Simulation summary

## ZrTi3S5O3 in Amm2
DFT (PBE) results
remark: doubtful: the cell and its end members may not have kept one structure
alloy formation enthalpy from the Cmmm parent compounds ZrTi3O8 and ZrTi3S8: 107.8 meV/atom